Calculated properties

According to r2SCAN0, Sr8HfZr7O24 (strontium hafnium zirconium oxide) in P-1 has a density of 5.78 g/cc and a signed distance to the hull of all other phases (positive above) of 0 meV/atom.
According to r2SCAN, BaCu2As2 (barium copper arsenide) in I4/mmm has a density of 6.61 g/cc, a signed distance to the hull of all other phases (positive above) of 8 meV/atom, a cohesive energy Ec of 3.73 eV/atom and an electronic density of states at the Fermi level N(EF) of 0.48 per eV per atom.